r2SCAN+rVV10+SOC gives a Mo-on-Ta substitution (MoTa) in tetragonal TaP in I4<sub>1</sub>md (1-in-18 replacement) a substitution energy of 0.81 eV.

r²SCAN predicts that an Ag-on-Pd substitution (AgPd) (14-fold site) in orthorhombic Pd<sub>3</sub>B in Pnma (Ag doping level: 8.33%) has a density of states within about 0.4 eV of the Fermi level of 0.361 states/eV per atom.

r²SCAN predicts that tetragonal MgCd<sub>4</sub>Se<sub>5</sub> in I-4 has a calculated widest gap near the Fermi level of 1.469 eV and a calculated gap between filled and empty levels of 1.469 eV.

r²SCAN predicts that Pd8CrCu23 in P4/mmm (remark: doubtful) has a spin polarisation near the Fermi level of 15.17 %.

GGA-PBEsol predicts that monoclinic Ca<sub>3</sub>Hf<sub>2</sub>SnN<sub>6</sub> in C2/m has a mean electronic relative permittivity of 8.546 and a long-wavelength refractive index (mean over directions) of 2.923.

HSE predicts that Ga2SiS in I-42d has a bulk modulus of 72 GPa.

r2SCAN+D3(BJ) gives Hf2MoWS4Te4 in Cm (remark: doubtful: it includes the strain energy of another functional's geometry) a formation energy of -0.82 eV/atom.

GGA-PBEsol gives a (11-20) slab of trigonal CaAg<sub>2</sub>Se<sub>2</sub> in P-3m1 (thickness t = 8.6 Å) an ionization potential of 4.69 eV.

HSE gives trigonal Ga<sub>2</sub>AlSb<sub>3</sub> in P31m a calculated widest gap near the Fermi level of 0.780 eV and a calculated gap between filled and empty levels of 0.780 eV.

r2SCAN+D3(BJ)-ATM gives a Re-on-Mo substitution (ReMo) (site 2 of 2) in a sheet of Nb<sub>2</sub>WMo<sub>2</sub>S<sub>10</sub> (1-in-4 replacement) a work function of 5.98 eV.

PBEsol+DMFT gives a P-on-N substitution (PN) in cubic K<sub>2</sub>NiPbN<sub>6</sub>O<sub>12</sub> in Fm-3 (1-in-12 replacement) a largest lasting moment of a d shell in the paramagnet of 1.713 μB and a largest instantaneous moment of a d shell of 1.812 μB.

GGA-PBEsol predicts that a W-on-Mg substitution (WMg) in zinc-blende MgSe in F-43m (1-in-27 replacement) has a net spin moment of the cell of 4 μB and a largest spin moment on one atom of 2.239 μB.

r²SCAN predicts that neutral Sb on the Te site (SbTe) in rhombohedral Sb<sub>3</sub>Te<sub>2</sub> in R-3m (supercell of 65 atoms) has a mean outward shift of the defect site's first shell of neighbours of -0.044 Å and a largest shift of a host atom of 0.080 Å.

r2SCAN+D3(BJ) gives C substituting for Se (site 2 of 3) in Cu3PSe4 in Pmn21 (1 in 16) a substitution energy of 2.56 eV.

r²SCAN gives tetragonal Ca<sub>4</sub>Ga<sub>8</sub>SnGe<sub>3</sub> in I4/mmm a density of states within about 0.4 eV of the Fermi level of 0.411 states/eV per atom.

SCAN+rVV10 gives Ag2Cr2SiS6 in C2/m (remark: not the ground state) a calculated widest gap near the Fermi level of 0.976 eV and a calculated gap between filled and empty levels of 0.976 eV.